Calculated properties

crystal, system, functional, remark, base-10 logarithm of the uptake rate on W(110) relative to SiO2 at 150 °C, base-10 logarithm of the uptake rate on W(110) relative to SiO2 at 250 °C, base-10 logarithm of the uptake rate on W(110) relative to SiO2 at 350 °C
bare W(110) surface relative to amorphous SiO2 with 4.1 OH nm⁻², "initial uptake of HfCl4 after the inhibitor 1,3-dimethylimidazol-2-ylidene (100 Pa; a layer with a one-molecule gap in each cell wherever it stays, which leaves SiO2 with none), precursor partial pressure 10 Pa", transition-state theory on rev-vdW-DF2//r2SCAN+rVV10 (no better than guessing on published processes), "this method missed its lab check on sticking probabilities; first steps on ideal surfaces, not a film's selectivity; one patch of a glass that a learned potential made; the slab has a lower form; this approach missed its lab check on selectivity; uptake on SiO2 may be too high; uptake on W(110) may be too high", 0.1, 0.4, 0.3